## MgInAlS₄ (space group I-4)
optB88-vdW results
remark: doubtful
hole mass (harmonic mean over directions): 1.688 m_e